Formula  Space group  Theory  ΔH_mix relative to Sr2Bi2O5 (Pnma) and Ba2Bi2O5 (Pnma) [meV/atom]
BaSrBi2O5  Pnma  MACE-MPA-0 (machine-learned potential)  -3.145